DFT results

Crystal & Space group & Case & Theory & Remark & Result \\
\hline
Co3Sn2 & R-3m & +1.5% biaxial strain parallel to (0001) & r²SCAN & - & calculated E_g 0.00 eV \\
CdZnSSe & P3m1 & -2.25% biaxial strain parallel to (0001), zero out-of-plane strain & LDA & without LO-TO splitting & ω_max(Γ) 308 cm-1 \\
MnBi2S4 & - & sheet & PBE & - & maximum site-projected spin moment 4.705 Bohr magnetons \\
TiPtNi2Si4 & Pm & +1.6% biaxial strain parallel to (001), zero out-of-plane strain & r²SCAN & - & DOS near E_F (about ±0.2 eV) 0.317 states/eV per atom \\
YAlN2 & R-3m & - & PET-MAD-S 1.6 (machine-learned potential) & - & incompressibility 187 GPa \\
Pb8SnSiGe2 & I4/mmm & - & LDA & - & incompressibility 49 GPa \\
V3Ti3Al2C4 & P3m1 & +2.25% shear strain between [0001] and [1-100] & TPSS & - & DOS near E_F (about ±0.4 eV) 0.437 states/eV per atom \\
CaLaSn2O6 & R32 & - & r2SCAN+D3(BJ) & - & DOS near E_F (about ±0.2 eV) 0.111 states/eV per atom \\